compound	space group	system	measured	theory	remark	result
ScZrCoZn	No. 99	-	-	WC	-	total magnetic moment per atom 0.14 μ_B/atom
CrAu5	No. 123	-	-	r2SCAN+rVV10	not the ground state; doubtful: it includes the strain energy of another functional's geometry	enthalpy of formation 0.01 eV/atom
Sr2Ca2As2S	No. 139	-	-	DD-RSH-CAM	-	calculated lowest direct bandgap 1.544 eV
ScMo5	No. 123	-	-	vdW-DF-cx	-	average volume per atom 16.1 Å³/atom
SbNbO4	I41/a	-	SbNbO4 (stibiocolumbite, Pna21): refractive index = 2.46 (at 589 nm, greatest principal value)	r2SCAN+D3(BJ)-ATM	-	one-third of the trace of the high-frequency dielectric tensor 7.223; static refractive index n(0) averaged over directions 2.688; birefringence Δn (n_e − n_o) -0.258
SrCaAu2Zn	Imm2	-1% uniaxial strain along [001]	-	DFT-PBEsol	without LO-TO splitting	highest-frequency Γ mode without LO–TO splitting 168 1/cm
TaV2N	C2/m	-	-	r2SCAN+rVV10	-	average volume per atom 12.2 Å³/atom
CdGa4P4Se	No. 160	-	-	HISS	-	calculated lowest direct bandgap 2.626 eV; hole effective mass (harmonic mean over directions) 0.263 mₑ